Computed values

clean Ir(111) surface, O atom (bonded to 3 Ir of the surface; accepting an H bond from O) of reacted H2O2 (split into H2O (on Ir) and O (on Ir)), adsorbed at a surface density of 0.98 × 10¹⁴ per cm² by r2SCAN ΔSCF on r2SCAN+rVV10 geometries (remark: other products may be lower) -> Fermi-referenced O 1s XPS binding energy calibrated to a single measured peak 530.34 eV
dried a-SiO₂ with strained, exposed Si atoms and 1.4 free OH groups per nm², O atom (bonded to C, and to Si of the surface) of intact adsorbed acetone, adsorbed at a surface density of 0.69 × 10¹⁴ per cm² by r2SCAN ΔSCF on r2SCAN+rVV10 geometries (remark: its lab check passed, but had no case like this; one small patch, and a learned potential made the glass; the surface is metastable, as it has a lower form; at best metastable, as a reacted form is lower; less sure, as electrons probably drifted into a level that the hole pulls down) -> O 1s binding energy (referenced to the vacuum level of the adsorbate-free surface, calibrated to one measured line) 540.33 eV, E_B(O 1s) − E_B(substrate O 1s) 2.16 eV, O 1s XPS shift due to final-state effects, measured from the substrate's own peak -0.20 eV
bare RuO₂(110) surface, surface O atom (bonded to 3 Ru; 2.4 Å below the surface's top heavy atom; one of 6 alike) by r2SCAN ΔSCF on r2SCAN+rVV10 geometries -> Fermi-referenced O 1s XPS binding energy calibrated to a single measured peak 529.17 eV, E_B(O 1s) − E_B(substrate O 1s) -0.19 eV, O 1s initial-state shift vs. the substrate line -0.12 eV, O 1s XPS shift due to final-state effects, measured from the substrate's own peak -0.07 eV
a-InGaZnO₄ with OH coverage of 6.9 nm⁻², surface O atom (bonded to H and In, and to Al of the adsorbate; 0.4 Å above the adsorbate-free surface's top heavy atom) beside the adsorbed product of the step O-AlMeCl* + H2O → O-AlCl(OH)* + CH4 (earlier: AlMe2Cl monomer binds at O-H and loses Me as CH4), adsorbed at a surface density of 0.86 × 10¹⁴ per cm² by HSE06 ΔSCF on r2SCAN+rVV10 geometries (remark: its lab check passed, but had no case like this; one small patch, and a learned potential made the glass; the surface is metastable, as it has a lower form; the product may have lower forms) -> O 1s binding energy (referenced to the vacuum level of the adsorbate-free surface, calibrated to one measured line) 537.86 eV, E_B(O 1s) − E_B(substrate O 1s) 3.33 eV
pristine (-111) facet of m-ZrO₂, surface O atom (bonded to 2 Zr, and to C of the adsorbate; 0.1 Å above the adsorbate-free surface's top heavy atom) beside intact adsorbed hexafluoroacetylacetone (enol), adsorbed at a surface density of 0.75 × 10¹⁴ per cm² by r2SCAN ΔSCF on r2SCAN+rVV10 geometries (remark: its lab check passed, but had no case like this; at best metastable, as a reacted form is lower) -> O 1s binding energy (referenced to the vacuum level of the adsorbate-free surface, calibrated to one measured line) 536.58 eV, E_B(O 1s) − E_B(substrate O 1s) 1.43 eV, O 1s initial-state shift vs. the substrate line 0.63 eV, O 1s XPS shift due to final-state effects, measured from the substrate's own peak 0.80 eV
hydroxylated α-Al₂O₃(0001) (15.3 bridging OH/nm²), surface O atom (bonded to H and 2 Al, and to Hf of the adsorbate; donating 2 H bonds to O; level with the adsorbate-free surface's top heavy atom; one of 3 alike) beside intact adsorbed HfCl4, adsorbed at a surface density of 0.73 × 10¹⁴ per cm² by HSE06 ΔSCF on r2SCAN+rVV10 geometries (remark: its lab check passed, but had no case like this) -> O 1s binding energy (referenced to the vacuum level of the adsorbate-free surface, calibrated to one measured line) 536.10 eV, E_B(O 1s) − E_B(substrate O 1s) 1.95 eV
(2×2)-O_hcp/Ru(0001) at θ_O = 0.25, surface O atom (bonded to 2 Ru, and to Si of the adsorbate; 0.6 Å above the adsorbate-free surface's top heavy atom) beside reacted SiCl4 (split into Cl2Si (on O and Ru) and 2 × Cl (on Ru)), adsorbed at a surface density of 0.99 × 10¹⁴ per cm² by PBEsol ΔSCF on r2SCAN+rVV10 geometries (remark: its lab check passed, but had no case like this; other products may be lower) -> Fermi-referenced O 1s XPS binding energy calibrated to a single measured peak 530.13 eV
hydroxylated monoclinic HfO2(-111), with 2.3 terminal OH, 2.3 bridging OH and 2.3 H2O per nm², O atom (in CHO2; bonded to C, and to Hf of the surface) of reacted HCOOH (split into CHO2 (on Hf) and H (on O)), coverage 0.76 per nm² by r2SCAN ΔSCF on r2SCAN+rVV10 geometries (remark: its lab check passed, but had no case like this; other products may be lower) -> O 1s binding energy (referenced to the vacuum level of the adsorbate-free surface, calibrated to one measured line) 536.94 eV, E_B(O 1s) − E_B(substrate O 1s) 2.20 eV, O 1s initial-state shift vs. the substrate line 1.02 eV, O 1s XPS shift due to final-state effects, measured from the substrate's own peak 1.18 eV